First-principles data

TASK run on O vacancy with 2 H atoms added near the interface between amorphous HfO2 and monolayer WS2, distance from interface 1 into the amorphous HfO2: 1.1 Å (remark: one site in one model; one charge is only metastable; the passivant doesn't stay bonded at the defect; the same calculation in HSE06 missed its lab check) finished: E(+3/+2) − E_v, 1L-WS2 = -0.13 eV